Computed values

Compound & Symmetry & Case & Functional & Result \\
\hline
BaN$_2$ & I4/mmm & - & GGA-PBEsol & electronic density of states near the Fermi level (within about 0.2 eV) 0.559 states/eV per atom; mean Fermi speed 5.487 10⁵ m/s; unscreened plasma energy averaged over polarisation directions 5.236 eV; ω$_p$ (basal plane) 4.423 eV; Drude plasma frequency for light polarized along c 6.567 eV; ρ$_{0λ}$ averaged over transport directions 10.73 10⁻¹⁶ Ω m² \\
BaLi$_2$AlS$_4$ & I222 & - & r2SCAN+SOC & electronic density of states near the Fermi level (within about 0.2 eV) 1.011 states/eV per atom \\
ordered Ba$_{0.5}$Sr$_{1.5}$Zn & P4mm & +2% uniaxial strain along [001], other dimensions held & v2-sregTM & electronic density of states near the Fermi level (within about 0.2 eV) 0.886 states/eV per atom \\
Sr$_2$ZrFeO$_6$ & Fm$\bar{3}$m & - & r2SCAN meta-GGA & electronic density of states near the Fermi level (within about 0.2 eV) 0.152 states/eV per atom; degree of spin polarisation around E$_F$ 99.96 %; maximum site-projected spin moment 3.418 μB \\